Calculated properties

zinc-blende InAs [F-43m], interstitial Cr, with the pure elements as reservoirs; rev-vdW-DF2 with HSE06 band edges (remark: a lower state may be missing; not checked against measurements); defect formation enthalpy with the Fermi energy at midgap: 1.48 eV; ground-state defect charge for EF − EV = Eg/2: 1 e
Si2ON2 [Cmc21], La on Si's site, with the pure elements as reservoirs; r2SCAN with HSE06 band edges (remark: not converged with the cell's size; not checked against measurements); defect formation enthalpy with the Fermi energy at midgap: 2.61 eV; ground-state defect charge for EF − EV = Eg/2: -1 e
cubic BAs [F-43m], Ge on B's site, with the pure elements as reservoirs; HSE (remark: not checked against measurements); defect formation enthalpy with the Fermi energy at midgap: 2.06 eV; ground-state defect charge for EF − EV = Eg/2: 1 e; E_form at the VBM (q = +1): 1.15 eV
fluorite CaF₂, As_{F} center, atoms exchanged with reservoirs of the pure elements; r2SCAN with HSE06 band edges (remark: not checked against measurements); defect formation enthalpy with the Fermi energy at midgap: 9.86 eV; ground-state defect charge for EF − EV = Eg/2: 2 e
YAl₃N₄ [Cm, monoclinic], Zn_{Y} center, chemically ordered alloy, elemental reservoirs (Δμi = 0 for all species); r2SCAN with HSE06 band edges (remark: not checked against measurements); defect formation enthalpy with the Fermi energy at midgap: 2.28 eV; ground-state defect charge for EF − EV = Eg/2: -1 e
GaAl₇N₈ [Cm, monoclinic], Ruᵢ center, chemically ordered alloy, elemental reservoirs (Δμi = 0 for all species); rev-vdW-DF2 with HSE06 band edges (remark: a lower state may be missing; an unsure finite-size correction; not checked against measurements); defect formation enthalpy with the Fermi energy at midgap: 7.72 eV; ground-state defect charge for EF − EV = Eg/2: 2 e
tetragonal PbTiO3 [P4mm], interstitial Si, with the pure elements as reservoirs; rev-vdW-DF2 with HSE06 band edges (remark: a lower state may be missing; an unsure finite-size correction; not checked against measurements); defect formation enthalpy with the Fermi energy at midgap: -0.66 eV; ground-state defect charge for EF − EV = Eg/2: 4 e
MgO [Fm-3m], Ge on Mg's site, with the pure elements as reservoirs; HSE (remark: not checked against measurements); defect formation enthalpy with the Fermi energy at midgap: 4.31 eV; ground-state defect charge for EF − EV = Eg/2: 2 e; E_form at the VBM (q = +2): -2.23 eV; E_form at the VBM (q = 0): 5.88 eV